First-principles data

crystal & symmetry & theory & compression modulus [GPa] & measured \\
\hline
frankdicksonite (BaF₂) & - & r²SCAN+rVV10 & 64 & bulk modulus 57 GPa (cubic, polycrystal, 293 K) \\
SnAlV₄ & Cmmm & r2SCAN & 111 & - \\